Calculated properties

DFT-r2SCAN predicts that an Ag-on-W substitution in beta-tungsten monoboride (1 in 14) has a unit-cell edge length a of 3.188 angstrom, a b of 8.479 angstrom, a c of 3.087 angstrom, an average distance from the dopant site to its 7 nearest neighbors of 2.422 angstrom and a relative change in volume per atom of 0.838 %.

BEEF-vdW gives the (0001) facet of rhombohedral Ir₂CoAl₄ (R3̄m) (6.6 Å film) a vacuum work function of 4.56 eV.

PET-MAD-S 1.6 (machine-learned potential) predicts that tetragonal GaAl₄Sb₅ (I4̄m2) (remark: without LO-TO splitting) has an ω_max(Γ) of 331 cm^-1.

DFT-PBEsol predicts that a neutral Te-on-Cu antisite in monoclinic SrScCuTe₃ (P2₁/m) (24-atom cell, from the pure elements) has a formation energy E_f of 1.13 eV.